First-principles data

Calculations on Fr₂TiTe₃O₁₂ (No. 166) with r2SCAN shifted to the HSE06 gap yield a real part of the refractive index at 589 nm with the electric field perpendicular to c of 2.00 and a refractive index along the c axis at 589 nm of 2.10.
Calculations on Li₃RhO₄ (No. 12) with r2SCAN shifted to the HSE06 gap yield a refractive index at 589 nm for light polarized at 28° to a of 2.71, a real part of the refractive index for E ∥ b at 589 nm of 2.79 and a refractive index at 589 nm at 41° to the c axis of 4.03.
With r2SCAN shifted to the HSE06 gap + SOC, we obtain for BaMg₂BiSb (No. 156) a real part of the refractive index at 589 nm with the electric field perpendicular to c of 3.79 and a refractive index along the c axis at 589 nm of 3.67.
Calculations on KLiZn₂O₃ (No. 136) with r2SCAN shifted to the HSE06 gap yield a real part of the refractive index at 589 nm with the electric field perpendicular to c of 1.83 and a refractive index along the c axis at 589 nm of 1.84.
With r2SCAN+rVV10 shifted to the HSE06 gap, we obtain for NpO₂(SeO₃) (No. 11) a refractive index at 589 nm at 27° to the c axis of 1.93, a real part of the refractive index for E ∥ b at 589 nm of 1.99 and a refractive index at 589 nm for light polarized at 29° to a of 2.00.
Calculations on Ca3PbS4 (Pmmm) with r2SCAN shifted to the HSE06 gap yield an index of refraction along a at a wavelength of 589 nm of 2.53, a real part of the refractive index for E ∥ b at 589 nm of 2.93 and a refractive index along the c axis at 589 nm of 2.55.
Calculations on FrScF₄ (No. 63) with r2SCAN shifted to the HSE06 gap + SOC yield an index of refraction along a at a wavelength of 589 nm of 1.50, a real part of the refractive index for E ∥ b at 589 nm of 1.52 and a refractive index along the c axis at 589 nm of 1.49.
With r2SCAN shifted to the HSE06 gap, we obtain for Ca₂NpO₅ (No. 15) a refractive index along the c axis at 589 nm of 1.90, a refractive index at 589 nm normal to the bc plane of 1.98 and a real part of the refractive index for E ∥ b at 589 nm of 2.01.
With r2SCAN shifted to the HSE06 gap, we obtain for MgAlCrS₄ (No. 74) an index of refraction along a at a wavelength of 589 nm of 2.68, a real part of the refractive index for E ∥ b at 589 nm of 2.70 and a refractive index along the c axis at 589 nm of 2.70.
Calculations on WO₃ (No. 62) with r2SCAN shifted to the HSE06 gap yield an index of refraction along a at a wavelength of 589 nm of 2.95, a real part of the refractive index for E ∥ b at 589 nm of 2.92 and a refractive index along the c axis at 589 nm of 2.91. Experiment gives WO3 (P21/c) a refractive index of 2.5 (single crystal, 298 K, mean of principal indices, modified Chaulnes method).
Calculations on Na₂GeOS₂ (No. 36) with r2SCAN shifted to the HSE06 gap yield an index of refraction along a at a wavelength of 589 nm of 2.06, a real part of the refractive index for E ∥ b at 589 nm of 1.86 and a refractive index along the c axis at 589 nm of 1.83.
With r2SCAN shifted to the HSE06 gap, we obtain for hanawaltite (Hg₇O₃Cl₂) an index of refraction along a at a wavelength of 589 nm of 2.66, a real part of the refractive index for E ∥ b at 589 nm of 3.07 and a refractive index along the c axis at 589 nm of 2.44.
With r2SCAN+rVV10 shifted to the HSE06 gap, we obtain for C₅H₆N₄OS (No. 15) a real part of the refractive index for E ∥ b at 589 nm of 1.77, a refractive index at 589 nm at 50° to the c axis of 1.88 and a refractive index at 589 nm for light polarized at 38° to a of 2.32.
With r2SCAN+rVV10 shifted to the HSE06 gap, we obtain for C₁₀H₄Cl₄N₂O₂ (No. 15) a real part of the refractive index for E ∥ b at 589 nm of 1.77, a refractive index at 589 nm at 7° to the c axis of 1.93 and a refractive index at 589 nm nearly normal to the bc plane of 2.08.
With r2SCAN+rVV10 shifted to the HSE06 gap, we obtain for GdTlPo₂ (No. 166) a real part of the refractive index at 589 nm with the electric field perpendicular to c of 4.19 and a refractive index along the c axis at 589 nm of 4.14.
With r2SCAN+U shifted to the HSE06 gap, we obtain for CaZnMnF6 (P-31c) a real part of the refractive index at 589 nm with the electric field perpendicular to c of 1.51 and a refractive index along the c axis at 589 nm of 1.48.
With r2SCAN+rVV10 shifted to the HSE06 gap, we obtain for C6H5ClN2O (P21/c) a refractive index at 589 nm for light polarized nearly perpendicular to the ab plane of 1.60, a real part of the refractive index for E ∥ b at 589 nm of 1.88 and a refractive index at 589 nm for light polarized at 10° to a of 1.92.
Calculations on KCaSbCl6 (P312) with r2SCAN shifted to the HSE06 gap + SOC yield a real part of the refractive index at 589 nm with the electric field perpendicular to c of 1.91 and a refractive index along the c axis at 589 nm of 1.88.
Calculations on MnP₃O₉ (No. 9) with r2SCAN+U shifted to the HSE06 gap yield a refractive index at 589 nm for light polarized at 58° to a of 1.65, a real part of the refractive index for E ∥ b at 589 nm of 1.65 and a refractive index at 589 nm at 23° to the c axis of 1.78.
With r2SCAN+rVV10 shifted to the HSE06 gap, we obtain for Tl₂ZrI₂Cl₄ (No. 12) a refractive index at 589 nm for light polarized at 3° to a of 2.27, a real part of the refractive index for E ∥ b at 589 nm of 2.28 and a refractive index at 589 nm for light polarized nearly perpendicular to the ab plane of 2.32.
Calculations on CaInF₅ (No. 71) with r2SCAN shifted to the HSE06 gap yield an index of refraction along a at a wavelength of 589 nm of 1.41, a real part of the refractive index for E ∥ b at 589 nm of 1.40 and a refractive index along the c axis at 589 nm of 1.42.
With r2SCAN shifted to the HSE06 gap, we obtain for NaCuPd₂F₈ (No. 2) a refractive index at 589 nm in a direction 45° from the b axis of 1.40, a refractive index at 589 nm at 31° to the c axis of 1.66 and a refractive index at 589 nm for light polarized at 40° to a of 2.29.
With r2SCAN shifted to the HSE06 gap, we obtain for Li4Ta3NbO12 (R3) a real part of the refractive index at 589 nm with the electric field perpendicular to c of 2.17 and a refractive index along the c axis at 589 nm of 2.13.
With r2SCAN+rVV10 shifted to the HSE06 gap, we obtain for ErYNCl3 (C2/m) a refractive index at 589 nm for light polarized at 24° to a of 2.00, a real part of the refractive index for E ∥ b at 589 nm of 2.05 and a refractive index at 589 nm at 53° to the c axis of 2.06.